First-principles data

- rock-salt ZrN (space group Fm-3m), (110) surface, 8.0 Å film: DFT (LDA) DOS near EF (about ±0.2 eV) 0.522 states/eV per atom
- VPtNi (space group Imm2), (100) surface, 5.3 Å film: DFT-PBEsol DOS near EF (about ±0.2 eV) 1.599 states/eV per atom
- (101) ThCr2Si2-type Co2P2Sr surface, film 10.6 angstroms in thickness: DFT-PBE DOS near EF (about ±0.2 eV) 0.643 states/eV per atom, largest on-site spin moment 0.000 μ_B
- TaNb2C3 (space group P-3m1), (10-10) surface, 5.4 Å film: r²SCAN+rVV10 DOS near EF (about ±0.2 eV) 0.316 states/eV per atom
- CrAlB3 (space group Cm), (010) surface, 7.3 Å film: DFT-PBE (remark: doubtful) DOS near EF (about ±0.2 eV) 0.426 states/eV per atom
- (010) orthorhombic CN2Ta3 surface (space group Amm2, #38), film 4.6 angstroms in thickness: DFT-PBE DOS near EF (about ±0.2 eV) 1.059 states/eV per atom
- AgSe, (110) film, about 10 Å thick, with S for the outermost Se: DFT-PBE DOS near EF (about ±0.2 eV) 0.968 states/eV per atom
- (11-20) trigonal CGeSi4 surface (space group P3m1, #156), film 5.4 angstroms in thickness: MS2 DOS near EF (about ±0.2 eV) 0.201 states/eV per atom
- (100) D022 Pd3Ta surface, film 5.9 angstroms in thickness: DFT (LDA) DOS near EF (about ±0.2 eV) 0.798 states/eV per atom
- (010) orthorhombic Al2GaInSeTe3 surface (space group Immm, #71), film 14.6 angstroms in thickness: DFT-PBEsol DOS near EF (about ±0.2 eV) 0.449 states/eV per atom
- GaCo, (110) film, about 12 Å thick, with Al for the outermost Ga: revPBE DOS near EF (about ±0.2 eV) 0.611 states/eV per atom
- Ba2AlSb (space group Amm2), (010) surface, 10.5 Å film: DFT-PBE DOS near EF (about ±0.2 eV) 0.926 states/eV per atom